DFT-r2SCAN predicts that monoclinic Rh₂Ge₃ (C2/m, monoclinic) has an interband part of Im ε(ω) at a photon energy of 3 eV of 15 and an interband part of Im ε(ω) at a photon energy of 5 eV of 13.

r²SCAN+U gives cubic Pu₃F₈ (Pm-3m, cubic) an interband part of Im ε(ω) at a photon energy of 0.5 eV of 0.00, an interband part of Im ε(ω) at a photon energy of 0.75 eV of 0.01, an interband part of Im ε(ω) at a photon energy of 1 eV of 0.10, an interband part of Im ε(ω) at a photon energy of 1.25 eV of 0.18, an interband part of Im ε(ω) at a photon energy of 1.5 eV of 0.41 and an interband part of Im ε(ω) at a photon energy of 2 eV of 0.32.

DFT-r2SCAN predicts that RhIr2Zn3Ga3 (P-62m) has an interband part of Im ε(ω) at a photon energy of 3 eV of 11 and an interband part of Im ε(ω) at a photon energy of 5 eV of 9.4.

DFT-r2SCAN predicts that tetragonal Ti₄NbNi (P4/mmm, tetragonal) has an interband part of Im ε(ω) at a photon energy of 0.5 eV of 81, an interband part of Im ε(ω) at a photon energy of 0.75 eV of 56, an interband part of Im ε(ω) at a photon energy of 1 eV of 49, an interband part of Im ε(ω) at a photon energy of 1.25 eV of 42, an interband part of Im ε(ω) at a photon energy of 1.5 eV of 33 and an interband part of Im ε(ω) at a photon energy of 2 eV of 23.

DFT-r2SCAN gives rhombohedral Hf₃WAl₈ (R3m, rhombohedral) an interband part of Im ε(ω) at a photon energy of 0.5 eV of 88, an interband part of Im ε(ω) at a photon energy of 0.75 eV of 39, an interband part of Im ε(ω) at a photon energy of 1 eV of 35, an interband part of Im ε(ω) at a photon energy of 1.25 eV of 28, an interband part of Im ε(ω) at a photon energy of 1.5 eV of 24 and an interband part of Im ε(ω) at a photon energy of 2 eV of 24.

DFT-r2SCAN predicts that tetragonal Sr₂Pt₄ZnAs₃ (P-4m2, tetragonal) has an interband part of Im ε(ω) at a photon energy of 0.5 eV of 48, an interband part of Im ε(ω) at a photon energy of 0.75 eV of 17, an interband part of Im ε(ω) at a photon energy of 1 eV of 20, an interband part of Im ε(ω) at a photon energy of 1.25 eV of 19, an interband part of Im ε(ω) at a photon energy of 1.5 eV of 17 and an interband part of Im ε(ω) at a photon energy of 2 eV of 13.

DFT-r2SCAN gives LaRh3In2 (P6/mmm) an interband part of Im ε(ω) at a photon energy of 0.5 eV of 17, an interband part of Im ε(ω) at a photon energy of 0.75 eV of 13, an interband part of Im ε(ω) at a photon energy of 1 eV of 24, an interband part of Im ε(ω) at a photon energy of 1.25 eV of 19, an interband part of Im ε(ω) at a photon energy of 1.5 eV of 17 and an interband part of Im ε(ω) at a photon energy of 2 eV of 12.

DFT-r2SCAN predicts that monoclinic Au₃Sn₂Si (C2/c, monoclinic) has an interband part of Im ε(ω) at a photon energy of 3 eV of 11 and an interband part of Im ε(ω) at a photon energy of 5 eV of 5.2.